Calculated properties

With HSEsol, we obtain for BaSrBeAs2 in Cm an excess enthalpy over a mechanical mixture of Cmc21 Sr2BeAs2 and Cmc21 Ba2BeAs2 of 9.977 meV atom⁻¹.